At the DFT (r2SCAN) level, Ti2CuB2 [P4/mbm] shows a formation energy of -0.63 eV/atom.
At the hybrid DFT (HSE06) level, InGa2Al3Sb6 [P3m1] (at 2 GPa) shows a theoretical band gap of 0.91 eV.
According to vdW-DF3-opt1, Al₂AuTi [P4/mmm] has a volume of 15.6 Å³/atom.
At the optB88-vdW level, MgGaIrCa [R3m] shows a theoretical band gap of 0.00 eV.
At the DFT (r2SCAN) level, In₃Tl₂Br₃I₂ [C2/m] shows a mean distance from Tl to its 6 nearest neighbours of 3.410 Å and a mean distance from In to its 6 nearest neighbours of 3.429 Å.
According to DFT (r2SCAN), Ga₃Al₂AsBi₄ [Imm2] has a density of states within about 0.2 eV of the Fermi level of 0.031 states/eV per atom.
According to MGGAC, nickel tantalate (NiTa₂O₆) [P4₂/mnm] has a magnetic moment of 0.22 μB/atom.
At the DFT-LDA level, TeSe₃O₈ [Pm] (remark: doubtful: it includes the strain energy of another functional's geometry) shows a formation energy of -0.99 eV/atom.
At the N12 level, LiNbO3-type MgTiO3 [R3c] shows a hole mass (harmonic mean over directions) of 2.069 m_e, a shear modulus (Hill average) of 83.06 GPa, a Young's modulus (Hill average) of 214.4 GPa, an elastic constant C11 of 324.2 GPa and an elastic constant C12 of 128.5 GPa.
At the DFT (PBEsol) level, AgZrCd [P6₃/mmc] (remark: without LO-TO splitting) shows a highest zone-center phonon of 224 cm-1.
At the SevenNet-0 (machine-learned potential) level, TiNbGe2As2 [P4mm] shows a formation energy of -0.55 eV/atom.
At the HSE06+D3(BJ) level, SAt [P1̄] (on the lattice of SeAt) shows a theoretical smallest direct gap of 1.563 eV.
According to mTASK, Sr6SiGeO2 [Imm2] has an electron effective mass of 0.21 m_e.
According to PBEsol+D3, In₄SrBa₂O₉ [R32] has a hole mass (harmonic mean over directions) of 1.855 m_e.
At the DFT-LDA level, K2V2Br5Cl [Amm2] (on the lattice of Rb2V2Br5Cl) shows a largest spin moment on one atom of 2.871 μB.
According to DFT (PBEsol), ZnRu₂W [Fm3̄m] (at 2.5 GPa) has a density of states within about 0.2 eV of the Fermi level of 0.154 states/eV per atom and a mean Fermi velocity of 5.267 10⁵ m/s.
According to DFT (PBEsol), In5As4Sb [R3m] has a formation energy of -0.16 eV/atom.
At the TASK level, Au3SbSe4 [P-43m] shows a theoretical band gap of 0.00 eV.
According to hybrid DFT (HSE06), Al₅P₂As₃ [Imm2] has a theoretical band gap of 2.13 eV.
At the r2SCAN+SOC level, Ir₃Os [Cmmm] shows a volume of 14.2 Å³/atom.
According to DFT (PBEsol), In₂Ga₃P₄Sb [Imm2] has a volume of 23.7 Å³/atom.
At the hybrid DFT (HSE06) level, NbGaMg₄O₈ [F4̄3m] shows a theoretical band gap of 5.12 eV.
At the DFT (r2SCAN) level, Al₂Ga₂Cd₃ZnCa₂ [C2] (+1.5% shear strain between [001] and [010]) (remark: without LO-TO splitting) shows a highest zone-center phonon of 264 cm-1.
According to r2SCAN+D3(BJ), titanium(I) fluoride (TiF) [R3̄m] (at 3 GPa) has a change in volume of -3.901 %.